First-principles data

According to r²SCAN molecular dynamics, one impact of a neutral 50 eV Ar atom on Si(111) with one CH3 on each top-layer Si atom (θ_i = 0°, impact parameters 1.03 Å to H (2.3 Å above the top) and 1.30 Å to H (2.3 Å above the top), T = 0 K, depth zero at the host's topmost atom and positive inward) (remark: one trajectory, not a mean) has an E_kin of the projectile at 0.8 fs of 50.02 eV, an E_kin of the projectile at 5 fs of 49.81 eV, an E_kin of the projectile at 9.2 fs of 48.42 eV, an E_kin of the projectile at 13.5 fs of 44.08 eV, an E_kin of the projectile at 18 fs of 38.89 eV and an E_kin of the projectile at 22.7 fs of 36.81 eV.